Simulation summary

Crystal, System, Theory, Remark, Initial-state Ga 1s binding-energy shift (relative to its element's mean in the defect-free film) [eV], Initial-state Ga 1s binding-energy shift (relative to the same atom without the defect) [eV]
amorphous oxide with a metal composition of In:Ga:Zn = 1:2:1, "Ga atom (bonded to 4 O; 4.00 Å from the defect) at an O vacancy (charge 0; the missing O was bonded to 3 Ga; nearest metals Ga at 1.5 Å, Ga at 1.7 Å, Ga at 2.6 Å, Ga at 3.4 Å and Zn at 3.4 Å)", DFT (r2SCAN), not checked against measurements; a learned potential made the glass; with the core hole its sign may differ, -0.37, -0.09